{"formula": "Mn2IrCo2PtGa2", "sg": "#115", "case": "neutral antisite Ir on the Co sublattice (site 2 of 2), 32-atom cell, chemical potentials of the pure elements", "xc": "DFT (r2SCAN)", "defect formation enthalpy ΔHf [eV]": -0.40}
{"formula": "SnGe5SSe5", "sg": "#6", "case": "neutral Se monovacancy (site 5 of 5), 24-atom cell, chemical potentials of the pure elements", "xc": "DFT (LDA)", "remark": "doubtful: it includes the strain energy of another functional's geometry", "defect formation enthalpy ΔHf [eV]": 2.71}
{"formula": "LaRhPF", "sg": "#129", "case": "neutral antisite La on the Rh sublattice, 32-atom cell, chemical potentials of the pure elements", "xc": "optB88-vdW", "remark": "doubtful: it includes the strain energy of another functional's geometry", "defect formation enthalpy ΔHf [eV]": 3.09}
{"formula": "Mo6PtAl", "sg": "#115", "case": "neutral Pt monovacancy, 32-atom cell, chemical potentials of the pure elements", "xc": "DFT (r2SCAN)", "defect formation enthalpy ΔHf [eV]": 3.53}
{"formula": "MnHfF6", "sg": "Fm-3m", "case": "neutral Mn-on-Hf antisite, 32-atom cell, from the pure elements", "xc": "r2SCAN+rVV10", "defect formation enthalpy ΔHf [eV]": 6.92}
{"formula": "GaAlSb2", "sg": "#21", "case": "neutral antisite Sb on the Ga sublattice (site 1 of 2), 24-atom cell, chemical potentials of the pure elements", "xc": "SCAN+rVV10", "remark": "doubtful: it includes the strain energy of another functional's geometry", "defect formation enthalpy ΔHf [eV]": 1.77}
{"formula": "Si3C", "sg": "#164", "case": "neutral Si monovacancy (next to 4 Si), 32-atom host supercell, Si-rich regime", "xc": "hybrid DFT (HSE06)", "remark": "doubtful: it includes the strain energy of another functional's geometry", "defect formation enthalpy ΔHf [eV]": 0.85}
{"formula": "In5P4As", "sg": "#12", "case": "neutral In monovacancy (site 1 of 3), 30-atom cell, chemical potentials of the pure elements", "xc": "hybrid DFT (HSE06)", "remark": "doubtful: it includes the strain energy of another functional's geometry", "defect formation enthalpy ΔHf [eV]": 2.49}
{"formula": "V3FeGaSe8", "sg": "R3m", "case": "neutral Se vacancy (next to 1 Ga and 3 V), 26-atom cell, from the pure elements", "xc": "DFT (PBEsol)", "remark": "doubtful", "defect formation enthalpy ΔHf [eV]": 2.37}
{"formula": "CoPtNi2Al4", "sg": "I4/mmm", "case": "neutral Pt-on-Ni antisite, 32-atom cell, from the pure elements", "xc": "DFT (r2SCAN)", "defect formation enthalpy ΔHf [eV]": -0.73}
{"formula": "Pt9CuSn2", "sg": "#123", "case": "neutral antisite Cu on the Pt sublattice (site 3 of 4), 24-atom cell, chemical potentials of the pure elements", "xc": "hybrid DFT (HSE06)", "remark": "doubtful: it includes the strain energy of another functional's geometry", "defect formation enthalpy ΔHf [eV]": 0.04}
{"formula": "SrMg6Zn4", "sg": "P-6m2", "case": "neutral Mg vacancy (11-fold site), 33-atom cell, from the pure elements", "xc": "DFT (r2SCAN)", "defect formation enthalpy ΔHf [eV]": 1.33}
{"formula": "SrCaCr2O8", "sg": "#119", "case": "neutral O monovacancy (site 1 of 2), 36-atom cell, chemical potentials of the pure elements", "xc": "optPBE-vdW", "remark": "doubtful: it includes the strain energy of another functional's geometry", "defect formation enthalpy ΔHf [eV]": 3.96}
{"formula": "Si3Ge2Sn", "sg": "#6", "case": "neutral Ge monovacancy (next to 1 Si and 3 Sn), 24-atom cell, chemical potentials of the pure elements", "xc": "DFT (LDA)", "remark": "doubtful: it includes the strain energy of another functional's geometry", "defect formation enthalpy ΔHf [eV]": 1.39}
{"formula": "TaNb2P3", "sg": "#8", "case": "neutral Nb monovacancy (site 4 of 4), 48-atom cell, chemical potentials of the pure elements", "xc": "DFT (r2SCAN)", "defect formation enthalpy ΔHf [eV]": 4.76}
{"formula": "MgCo6SbAs3", "sg": "#187", "case": "neutral Co monovacancy (4-fold site), 33-atom cell, chemical potentials of the pure elements", "xc": "hybrid DFT (HSE06)", "remark": "doubtful: it includes the strain energy of another functional's geometry", "defect formation enthalpy ΔHf [eV]": -0.30}